DFT results

## cubic barium tantalum oxide Ba₃Ta₄O₁₂ (Im-3m), bismuth atom occupying a tantalum lattice site (Bi_Ta), sublattice concentration 1/8
HSE06 results
density of states within about 0.4 eV of the Fermi energy: 0.080 states/eV per atom

## orthorhombic strontium bismuth oxide Sr₃Bi₂O (Cmcm)
HSE06 results
density of states within about 0.4 eV of the Fermi energy: 0.145 states/eV per atom

## HfTiMoCu (P4mm), (110) surface, 4.6 Å film
r2SCAN results
average nearest-neighbour interatomic distance: 2.528 Å
distance between the top and bottom atomic planes of the slab: 2.352 Å
closest atom–atom distance: 2.457 Å

## inverse perovskite Ba₃GeO (Pnma), (100) slab, 15.1 Å thick layer
HSE06 results
ionization potential (IP): 1.78 eV

## triclinic niobium vanadium oxide NbV₃O₁₀ (P1)
r2SCAN results
crystal density: 4.481 g cm⁻³
average nearest-neighbour interatomic distance: 1.738 Å
lattice parameter along the a axis: 4.721 Å
lattice parameter b: 5.380 Å
length of lattice vector c: 6.497 Å
average distance d_avg from Nb to the 6 nearest atoms: 2.002 Å

## hexagonal V₂SiN₂S₂ (P-6m2)
r2SCAN results
lattice parameter along the a axis: 3.007 Å
length of lattice vector c: 10.31 Å
crystal density: 4.565 g cm⁻³
average nearest-neighbour interatomic distance: 2.073 Å
closest atom–atom distance: 1.736 Å

## Ta8Pd (I4/mmm), (100) surface, 14.4 Å film
r2SCAN results
average nearest-neighbour interatomic distance: 2.795 Å
distance between the top and bottom atomic planes of the slab: 12.71 Å
closest atom–atom distance: 2.757 Å

## rhombohedral intermetallic La₃Ag₂Al₇ (R-3m), neutral lanthanum vacancy (V_La) (20-fold site), 48-atom supercell, elemental reference states
HSE06 results
remark: doubtful: it includes the strain energy of another functional's geometry
E_f: 3.60 eV

## tetragonal intermetallic RuAl₈ (I4/mmm)
HSE12s results
density of states within about 0.2 eV of the Fermi energy: 0.377 states/eV per atom

## orthorhombic In₂NAs (Pmc2₁), (110) slab, 16.9 Å thick layer
PBEsol results
CBM depth below vacuum: 4.70 eV

## geikielite (MgTiO₃), hafnium atom occupying a magnesium lattice site (Hf_Mg), sublattice concentration 1/8
PET-OMat-S+D3(BJ) (machine-learned potential) results
ΔE_sub: -0.38 eV

## monoclinic calcium niobium oxide CaNb₂O₆ (C2/m), (010) slab, 5.7 Å thick layer
SG4 results
CBM depth below vacuum: 2.90 eV